Simulation summary

Ir5ZrP (P4/mmm, #123), Na at the Zr position (NaZr), site fraction 1/4
functional: DFT (PBEsol)
density of states within about 0.4 eV of the Fermi level: 0.737 states/eV per atom

AlZn2Rh4Ti (P4/mmm, #123), neutral Ti vacancy (VTi), calculated in a cell of 32 atoms
functional: vdW-DF
density of states within about 0.4 eV of the Fermi level: 0.396 states/eV per atom

Nb3Ta2HfN6 (P-6m2, #187), neutral N self-interstitial (N_i), calculated in a cell of 48 atoms
functional: r2SCAN meta-GGA
density of states within about 0.4 eV of the Fermi level: 0.209 states/eV per atom

SnAg5 (R32, #155), Pb at the Ag position (PbAg) (next to 10 Ag and 2 Sn), site fraction 1/20
functional: rev-vdW-DF2
density of states within about 0.4 eV of the Fermi level: 0.282 states/eV per atom

Sn2Zr3Sc (P-4m2, #115), neutral Sn vacancy (VSn), calculated in a cell of 24 atoms
functional: DFT-LDA
density of states within about 0.4 eV of the Fermi level: 1.017 states/eV per atom

MnZn2AgS4 (I-42m, #121)
functional: rev-vdW-DF2
density of states within about 0.4 eV of the Fermi level: 0.284 states/eV per atom
spin polarisation near the Fermi level: 99.13 %
largest spin moment on one atom: 3.599 μB

Cu3Au (I4/mmm, #139), neutral Au vacancy (VAu), calculated in a cell of 32 atoms
functional: BEEF-vdW
density of states within about 0.4 eV of the Fermi level: 0.299 states/eV per atom

Cu3SbS4 (Pmn21), As substituting for Sb, 1 in 4
functional: r2SCAN+SOC
density of states within about 0.4 eV of the Fermi level: 0.186 states/eV per atom

Ba2V2O5 (P4/mmm), neutral Ba vacancy (12-fold site), 36-atom cell
functional: DFT (PBEsol)
density of states within about 0.4 eV of the Fermi level: 0.583 states/eV per atom
spin polarisation near the Fermi level: 36.92 %
net spin moment of the cell: 10.36 μB
largest spin moment on one atom: 0.985 μB

Hf8CN5 (P1, #1), O at the N position (ON) (site 4 of 5), site fraction 1/10
functional: r2SCAN meta-GGA
density of states within about 0.4 eV of the Fermi level: 0.434 states/eV per atom

CoCeGe3 (I4mm, #107)
functional: DFT (PBEsol)
density of states within about 0.4 eV of the Fermi level: 2.031 states/eV per atom

NiCoTi2Si2 (Pmc2_1, #26)
functional: DFT (PBEsol)
remark: doubtful: the average over energy may be far from the value at the Fermi level itself, and can even change the other way
density of states within about 0.4 eV of the Fermi level: 0.726 states/eV per atom